First-principles data

When D022 vanadium trialuminide (biaxially strained by +3% in the (001) plane, cell otherwise fixed) is calculated with r2SCAN meta-GGA, the avg. NN distance rNN is 2.727 Å, the minimum first-shell distance around V is 2.727 Å and the longest V bond length in the first coordination shell is 2.822 Å.
When CaIr2 (No. 227) (constrained to the SrIr2 lattice) is calculated with r2SCAN meta-GGA, the avg. NN distance rNN is 2.878 Å and the average nearest-neighbor distance at the 16-coordinate Ca site is 3.226 Å.
We ran DFT (PBEsol) on ordered Sn0.25Si0.75 (No. 42) (constrained to the GeSi3 lattice) and found that its avg. NN distance rNN is 2.323 Å and its average nearest-neighbor distance at the 4-coordinate Sn site is 2.485 Å.
When K2CuBr4 (No. 123) (constrained to the K2PdBr4 lattice) is calculated with DFT (PBEsol), the avg. NN distance rNN is 2.685 Å and the average nearest-neighbor distance at the 4-coordinate Cu site is 2.409 Å.
We ran DFT (PBEsol) on TaW3 (No. 221) (constrained to the TaCo3 lattice) and found that its avg. NN distance rNN is 2.538 Å and its average nearest-neighbor distance at the 12-coordinate W site is 2.538 Å.
When AlC2 (P6/mmm) (on the lattice of AlB2) is calculated with r2SCAN meta-GGA, the avg. NN distance rNN is 1.945 Å and the average nearest-neighbor distance at the 3-coordinate C site is 1.729 Å.
We ran DFT (PBEsol) on 3R-calcium disilicide (uniaxial strain ∥ [11-20]: +2.4%, transverse dimensions constant) and found that its avg. NN distance rNN is 2.634 Å, its minimum first-shell distance around Ca is 3.067 Å and its longest Ca bond length in the first coordination shell is 3.093 Å.
When GaAs (gallium arsenide) (applied [110]–[001] shear of +1.5%) is calculated with DFT (PBEsol), the avg. NN distance rNN is 2.456 Å, the minimum first-shell distance around As is 2.456 Å and the longest As bond length in the first coordination shell is 2.472 Å.
We ran DFT (PBEsol) on C54 titanium disilicide (uniaxial strain ∥ [010]: +1.5%, transverse dimensions constant) and found that its avg. NN distance rNN is 2.525 Å, its minimum first-shell distance around Ti is 2.538 Å and its longest Ti bond length in the first coordination shell is 2.792 Å.
When ScYGaN3 (No. 156) (constrained to the ScInGaN3 lattice) is calculated with DFT (PBEsol), the avg. NN distance rNN is 2.202 Å and the average nearest-neighbor distance at the 6-coordinate Y site is 2.315 Å.
We ran DFT (PBEsol) on WC-type NbN (P-6m2) (+2% uniaxial strain along [11-20], other dimensions held) and found that its avg. NN distance rNN is 2.220 Å, its minimum first-shell distance around Nb is 2.220 Å and its longest Nb bond length in the first coordination shell is 2.234 Å.
We ran DFT (PBEsol) on c-boron arsenide (biaxially strained by +1.6% in the (111) plane, cell otherwise fixed) and found that its avg. NN distance rNN is 2.072 Å, its minimum first-shell distance around As is 2.072 Å and its longest As bond length in the first coordination shell is 2.092 Å.
We ran DFT (PBEsol) on GaBNP (P3m1) (+3% biaxial strain in the (0001) plane, other dimensions held) and found that its avg. NN distance rNN is 1.800 Å, its minimum first-shell distance around P is 2.026 Å and its longest P bond length in the first coordination shell is 2.026 Å.
When TiSiC2 (No. 156) (uniaxial strain ∥ [1-100]: +2%, transverse dimensions constant) is calculated with r2SCAN meta-GGA, the avg. NN distance rNN is 1.924 Å, the minimum first-shell distance around Ti is 1.984 Å and the longest Ti bond length in the first coordination shell is 2.126 Å.
When AgBiS2 (silver bismuth sulfide) (No. 166) (constrained to the KBiS2 lattice) is calculated with DFT (PBEsol), the avg. NN distance rNN is 2.957 Å and the average nearest-neighbor distance at the 6-coordinate Ag site is 3.065 Å.
We ran DFT (PBEsol) on tetragonal platinum(II) sulfide (biaxially strained by -3% in the (001) plane, cell otherwise fixed) and found that its avg. NN distance rNN is 2.265 Å, its minimum first-shell distance around Pt is 2.265 Å and its longest Pt bond length in the first coordination shell is 2.265 Å.
When In2AlN3 (No. 164) (applied [0001]–[11-20] shear of +4.5%) is calculated with DFT (PBEsol), the avg. NN distance rNN is 2.164 Å, the minimum first-shell distance around N is 2.091 Å and the longest N bond length in the first coordination shell is 2.360 Å.
We ran DFT (PBEsol) on Sr2ZnN2 (No. 139) (biaxially strained by +2.25% in the (001) plane, cell otherwise fixed) and found that its avg. NN distance rNN is 2.100 Å, its minimum first-shell distance around Sr is 2.506 Å and its longest Sr bond length in the first coordination shell is 2.773 Å.
When TiSiO4 (titanium orthosilicate) (No. 119) (uniaxial strain ∥ [110]: +2.4%, transverse dimensions constant) is calculated with DFT (PBEsol), the avg. NN distance rNN is 1.810 Å, the minimum first-shell distance around Ti is 1.910 Å and the longest Ti bond length in the first coordination shell is 2.020 Å.
We ran DFT (PBEsol) on rutile osmium dioxide (remark: doubtful) and found that its avg. NN distance rNN is 1.953 Å.
When ordered TaGe0.5Si1.5 (No. 99) (constrained to the W2GeSi3 lattice) is calculated with DFT (PBEsol), the avg. NN distance rNN is 2.605 Å and the average nearest-neighbor distance at the 10-coordinate Ta site is 2.638 Å.
When WMoNSi (No. 25) (constrained to the WMoCSi lattice) is calculated with r2SCAN meta-GGA, the avg. NN distance rNN is 2.285 Å and the average nearest-neighbor distance at the 6-coordinate N site is 2.223 Å.
We ran PBE+D3(BJ) on 2H-SnS2 (P-3m1) (+2% biaxial strain in the (0001) plane, other dimensions held) and found that its avg. NN distance rNN is 2.605 Å, its minimum first-shell distance around Sn is 2.605 Å and its longest Sn bond length in the first coordination shell is 2.605 Å.
When Pt2Ga3 (No. 164) (constrained to the Pt2Al3 lattice) is calculated with DFT (PBEsol), the avg. NN distance rNN is 2.504 Å and the Ga-site bond distance averaged over the first neighbor shell is 2.748 Å.